When hexagonal 2H-MoTe2 (P63/mmc) with Mo sites 3.12% occupied by Ta (4.1×10²⁰ dopants/cm³) (bulk layered host at its undoped r2SCAN+rVV10 lattice constants, regularly spaced neutral dopants, without spin-orbit effects) is calculated with LAK on r²SCAN+rVV10 geometries (remark: not checked against measurements), the number of free holes per dopant is 1.
When Hf on Si's site next to interstitial H in α-quartz SiO2 (P3221) (net spin 1 μB at charge 0 and 0 μB at charge -1, in a metastable form at charge -1) is calculated with HSE (remark: one charge is never the lowest (negative U); such energies were too low in their lab check), the vertical emission energy if radiative (electron capture at charge 0) is 1.30 eV, the vertical photoionization energy (electron release from charge -1) is 5.36 eV, the vertical emission energy if radiative (hole capture at charge -1) is 2.46 eV and the vertical photoionization energy (hole release from charge 0) is 6.53 eV.
When an O atom (in CO; bonded to C) of reacted CO (inserted into a surface Si-Si bond) on Si(100)-(2×1), with one F on each dimer atom (coverage 0.85 per nm²) is calculated with r²SCAN+rVV10 (remark: other products may be lower), the bond length O-C is 1.21 Å and the height above the adsorbate-free surface's top heavy atom is 0.8 Å.
When a free-standing 1.89 nm thick (111) film of Al3Sc (Pm-3m) (8 atomic layers, with 3.5 O atoms/nm² adsorbed in an ordered layer on the top face) is calculated with r²SCAN (remark: not checked against measurements), the adsorption energy per O atom (against ½ O2, negative if bound, without zero-point energy) is -4.86 eV.
We ran a mean-field microkinetic model on RPBE//rev-vdW-DF2 (worse than guessing on published processes) on thermal ALD of NiAl on Al/Ni-terminated NiAl(110) from Ni(CO)4, then Al(CH3)2Cl, then H2 (doses: 10 Pa for 2 s then 100 Pa for 10 s then 100 Pa for 10 s, with 5 s purges) (remark: this model missed its lab check; growth from the precursor alone may be false; the model has no sink for the precursor's carbon, so any that stays limits growth; no growth of NiAl, with solid C favoured; that may be false, as this functional puts deposition too far uphill; not yet steady) and found that its net Al growth per cycle (200 °C) is 0.0062 atoms/nm² and its net Ni growth per cycle (200 °C) is 0.00 atoms/nm².
When CH4 adsorbed at the bare (0001) face of α-Al2O3 (molecular adsorption, coverage 0.73 nm⁻²) is calculated with rev-vdW-DF2//r²SCAN+rVV10, the adsorption energy (negative if bound) is -0.29 eV.
When missing O atom near the interface of amorphous Al2O3 with amorphous InGaZn4O7 (0.1 Å into the amorphous Al2O3 from interface 1, total charge +2, reaction: H in the O vacancy + H on a nearby anion → the vacancy + H2) is calculated with r²SCAN (remark: one path at one site in one model; an end point may not be fully relaxed; more than one step, with one saddle converged; the path dips below its start; not checked against measurements), the forward barrier is 0.38 eV.
We ran rev-vdW-DF2 on SiBrCl2 on a C54 TiSi2(131) surface terminated by both Si and Ti atoms (indexed with a < b < c) and found that its net Bader charge on the adsorbate is -0.80 e, its work function change on adsorption (one adsorbate per 1.11 nm²) is 0.50 eV and its highest harmonic wavenumber of the adsorbate is 494 cm-1.
We ran LAK + Landauer transport on oxygen at a Σ5 coincidence-site-lattice symmetric tilt boundary in fcc Cu, (310) plane and [001] tilt axis (interstitial solute, areal density 4.95 nm⁻²) (remark: the same calculation in r2SCAN missed its lab check on pure metals' clean boundaries) and found that its specific resistance added to the clean boundary's is 0.793 fΩ m², its specific resistance is 0.950 fΩ m², its mean electron reflection probability is 52.0 % and its Landauer conductance per area is 0.5473 ×10¹⁵ S/m².
When the reaction Si-N + H2 → Si-H + H-N of one molecule with one Si-N bond in amorphous SiOCN with 11% H (modelled as Si40O40N18C10H14) (lowest found in a search over such bonds) is calculated with rev-vdW-DF2 on r²SCAN+rVV10 geometries (remark: barely checked against measurements; the glass is a bond-switching model; probably about 0.2 eV too low, to judge by coupled cluster on molecules), the transition-state energy (relative to the free gas and the empty glass) is 1.76 eV.
We ran PBE0-D3(BJ)/SMD//B3LYP-D4 on Ge–Sn bond oxidation in Ge(OH)3-SnH3 (GeSn cluster model) by aqueous H2O2 (3 extra explicit H2O, [etchant] = 1 M, multistep oxidation, not the lowest path found) (remark: this method missed its lab check) and found that its Gibbs energy barrier at 25 °C (largest rise from the reactants or any minimum reached first) is 124.1 kJ/mol.
We ran GGA-PBEsol on tetragonal (P42/nmc) ZrO2 with Y on 6.25% of the cation sites and Ta on 6.25% of the cation sites (clamped to the polar phase's (001) plane at 0% biaxial strain, in its own lowest orientation, one quasi-random Zr28Y2Ta2O64 cell) (remark: not checked against measurements) and found that its shortest edge of the pseudocubic cell is 5.059 Å, its middle edge of the pseudocubic cell is 5.075 Å and its longest edge of the pseudocubic cell is 5.260 Å.